Computed values

Compound & Case & Method & Remark & Result \\
\hline
TaNi$_3$ contact to c-BN (110) & - & r²SCAN & - & interface energy per unit area 3.77 J/m2 \\
Fd-3m LuRh2(111) on Pna21 BeSiN2(010) & - & r2SCAN+rVV10 with HSE06 band edges & this method failed a lab check: a barrier's change between two metals on one substrate & Φ$_{Bn}$ 2.98 eV; Φ$_{Bp}$ 3.52 eV \\
Ni$_2$Si contact to H-terminated diamond (110) & - & r2SCAN with HSE06 band edges & this method failed its lab check & Φ$_{Bn}$ 4.89 eV; Φ$_{Bp}$ 0.41 eV \\
film of Nb (110) [Im$\bar{3}$m] on ZrGeO$_4$ (001) [I4$_1$/a] & - & r2SCAN+rVV10 & this method failed a lab check: work of separation & ideal work of separation 2.92 J/m2 \\
Hg$_{0.0625}$Zn$_{0.9375}$Se$_{0.5}$Te$_{0.5}$/Al$_{0.75}$Ga$_{0.25}$As$_{0.6875}$Sb$_{0.3125}$ (substrate: InP(110)) & - & HSE06 with spin–orbit coupling & this method failed a lab check: barrier for electrons & E$_c$(Al$_{0.75}$Ga$_{0.25}$As$_{0.6875}$Sb$_{0.3125}$) - E$_c$(Hg$_{0.0625}$Zn$_{0.9375}$Se$_{0.5}$Te$_{0.5}$) 0.295 eV \\
Al in place of Ge at the interface of NiGe(001) on Ge(001) & 1.03×10¹⁴ per cm² & HSE & the contact is strongly strained; this method puts another site lower; an idealized interface; the same calculation in r2SCAN failed its lab check & energy change on moving the impurity from the main interface site to a substitutional site in the germanium interior 0.93 eV; energy at the substitutional site in the third Ge atomic layer relative to the main interface site 0.49 eV; energy on the Ge site in the third NiGe atomic layer relative to the main interface site 0.00 eV; energy at the Ge site in the sixth atomic layer of NiGe relative to the main interface site -0.06 eV; energy difference ΔE (Ge site in the bulk-like region of NiGe minus main interfacial site) 0.03 eV \\
BaO$_2$ (001) [I4/mmm]/GeSe (001) [Pnma] heterojunction & - & r2SCAN+rVV10 with HSE06 band edges & - & E$_v$(BaO$_2$) - E$_v$(GeSe) 0.59 eV; E$_c$(BaO$_2$) - E$_c$(GeSe) 3.12 eV \\
a-SiO$_2$/largely crystalline HfO$_2$ with a layer of (Pa,Ti)O$_x$, Pa:Ti = 50:50, at 3.6×10¹⁴ cations/cm² & - & r2SCAN with HSE06's opening & a learned potential made the glass; this method failed its lab check & calculated band gap E$_g$ of the slab 4.368 eV \\
TiW (100) [Fd$\bar{3}$m] [bcc (100)] on top of LaSF (001) [P4/nmm] & - & r2SCAN+rVV10 with HSE06 band edges & this method failed a lab check: a barrier's change between two metals on one substrate & Φ$_{Bn}$ -0.29 eV; Φ$_{Bp}$ 2.64 eV \\
CdS (100) [F$\bar{4}$3m]/MgGeP$_2$ (001) [I$\bar{4}$2d] heterojunction & - & HSE & not checked against measurements & E$_v$(CdS) - E$_v$(MgGeP$_2$) -0.54 eV; E$_c$(CdS) - E$_c$(MgGeP$_2$) -0.51 eV \\
film of Ba$_4$As$_2$O (101) [I4/mmm] on CuBSe$_2$ (103) [I$\bar{4}$2d] & - & r2SCAN+rVV10 & - & ideal work of separation 1.12 J/m2; shortest nearest-neighbor distance across the interface 2.26 Å; interface dipole barrier -1.83 eV \\
crystalline Ti3AlC4 on amorphous HfO2 with 7 O/nm² between them & - & r²SCAN & a learned potential made the glass; this method failed its lab check & effective work function 4.002 eV \\